DFT results

At the PBEsol level, Zr2Ti2GaC3 (zirconium titanium gallium carbide) [P63/mmc, no. 194] (compare: mixture) shows a PBEsol equilibrium volume of 13.24 Å3/atom and a formation energy calculated with the PBEsol functional of -0.844 eV atom⁻¹.
According to PBEsol, L12 Ni3Ge [Pm-3m, no. 221] (compare: elements) has a PBEsol equilibrium volume of 10.95 Å3/atom and a formation energy calculated with the PBEsol functional of -0.343 eV atom⁻¹. Experiment gives Ni3Ge (Pm-3m) a formation enthalpy of -117 kJ/mol, or -0.303 eV/atom.
According to PBEsol, Cu2Sn [P4/nmm] (compare: elements) has a PBEsol equilibrium volume of 15.42 Å3/atom and a formation energy calculated with the PBEsol functional of -0.014 eV atom⁻¹.
According to PBEsol, Ca3Ag5 [P-62m] (compare: mixture) has a PBEsol equilibrium volume of 23.11 Å3/atom and a formation energy calculated with the PBEsol functional of -0.263 eV atom⁻¹.
According to PBEsol, intermetallic LaMgSn2 [I-42m, no. 121] (compare: mixture) has a PBEsol equilibrium volume of 26.51 Å3/atom and a formation energy calculated with the PBEsol functional of -0.613 eV atom⁻¹.
At the PBEsol level, Zr4CuP (zirconium copper phosphide) [P4/mcc, no. 124] (compare: mixture) shows a PBEsol equilibrium volume of 18.23 Å3/atom and a formation energy calculated with the PBEsol functional of -0.628 eV atom⁻¹.
According to PBEsol, V4GaC2 [Cmcm] (compare: mixture) has a PBEsol equilibrium volume of 10.99 Å3/atom, a formation energy calculated with the PBEsol functional of -0.512 eV atom⁻¹ and a largest atomic magnetic moment calculated with the PBEsol functional of 0.00 μ_B.
At the PBEsol level, intermetallic Ta5Re3 [P4/mmm, no. 123] (compare: elements) shows a PBEsol equilibrium volume of 16.34 Å3/atom and a formation energy calculated with the PBEsol functional of -0.364 eV atom⁻¹.
According to PBEsol, Ti3Co20B6 (titanium cobalt boride) [Fm-3m, no. 225] (compare: mixture) has a PBEsol equilibrium volume of 9.57 Å3/atom, a formation energy calculated with the PBEsol functional of -0.391 eV atom⁻¹ and a largest atomic magnetic moment calculated with the PBEsol functional of 1.02 μ_B.
According to PBEsol, Ca3Bi2Te6 [R-3m] (compare: mixture) has a PBEsol equilibrium volume of 32.47 Å3/atom and a formation energy calculated with the PBEsol functional of -0.990 eV atom⁻¹.
At the PBEsol level, Y8CN3 [R-3m, no. 166] (compare: mixture) shows a PBEsol equilibrium volume of 20.72 Å3/atom, a formation energy calculated with the PBEsol functional of -0.989 eV atom⁻¹ and a largest atomic magnetic moment calculated with the PBEsol functional of 0.00 μ_B.
At the PBEsol level, Pd3Se4 (palladium selenide) [Fd-3m, no. 227] (compare: mixture) shows a PBEsol equilibrium volume of 20.39 Å3/atom and a formation energy calculated with the PBEsol functional of -0.313 eV atom⁻¹.